formula & symmetry & system & functional & result \\
\hline
WSnTe$_{4}$ & No. 187 & - & optB88-vdW & density of states within about 0.2 eV of the Fermi level 0.430 states/eV per atom \\
Nb$_{2}$C & No. 164 & -1% isotropic strain within the (0001) plane & PBE & density of states within about 0.2 eV of the Fermi level 0.458 states/eV per atom; energy relative to the unstrained cell 4.148 meV/atom; mean in-plane stress, positive in tension -4.889 GPa \\
In$_{2}$CdGeO$_{6}$ & No. 187 & at 10 GPa & PBE & density of states within about 0.2 eV of the Fermi level 0.086 states/eV per atom \\
CoIr2Si6 & P-3m1 & -2% uniaxial strain along [1-100] & PBE & density of states within about 0.2 eV of the Fermi level 0.330 states/eV per atom; energy relative to the unstrained cell 2.251 meV/atom; uniaxial stress, positive in tension -2.417 GPa \\
CuSe & No. 225 & - & vdW-DF-cx & density of states within about 0.2 eV of the Fermi level 0.537 states/eV per atom; mean Fermi velocity 7.997 10⁵ m/s; energy relative to the P63/mmc structure -39.83 meV/atom \\
AuNi$_{3}$ & No. 44 & +1.5% isotropic strain within the (010) plane & PBEsol & density of states within about 0.2 eV of the Fermi level 1.751 states/eV per atom; mean Fermi velocity 1.681 10⁵ m/s; spin polarisation near the Fermi level -76.65 %; largest spin moment on one atom 0.568 μB; energy relative to the unstrained cell 6.127 meV/atom; mean in-plane stress, positive in tension 4.851 GPa \\
Bi$_{3}$AlMn$_{2}$ & No. 187 & at 9 GPa & PBE & density of states within about 0.2 eV of the Fermi level 0.974 states/eV per atom; spin polarisation near the Fermi level -58.34 %; largest spin moment on one atom 2.587 μB \\
ordered PtSi$_{0.25}$Ge$_{0.75}$ & No. 6 & - & LDA+SOC & density of states within about 0.2 eV of the Fermi level 0.264 states/eV per atom \\